First-principles data

Task: estimate the r²SCAN+rVV10 result for the reaction O-H* + SiMe3(NMe2) → O-SiMe3* + HNMe2 (first ligand exchange) on amorphous SiO2 with 4.1 OH per nm² (1.45 nm² cell) (remark: one patch of a glass that a learned potential made).
Answer: Si-O internuclear distance across the new bond in the optimized product structure 1.69 angstrom

Task: estimate the r²SCAN+rVV10 result for the reaction SiMe3(NMe2) → SiMe3* + NMe2* (dissociative adsorption) on bare hexagonal La2O3(0001) (surface supercell of 1.20 nm²).
Answer: Si-O internuclear distance across the new bond in the optimized product structure 1.66 angstrom and N-La internuclear distance across the new bond in the optimized product structure 2.54 angstrom